First-principles data

We ran DFT-HSE06 on interstitial O near the interface of SiO2 on Si(110) (5.7 Å into the amorphous SiO2 from interface 2, bonded to 1 H + 1 O at charge 0, bonded to 1 H + 1 Si at charge -2) (remark: one site in one model; shallow levels aren't counted; the defect moves or rebonds away from this site) and found that its preferred charge state for a Fermi level at the Si valence-band edge is 0.00 e and its thermodynamically stable charge state for E$_F$ at the Si CBM is -2 e.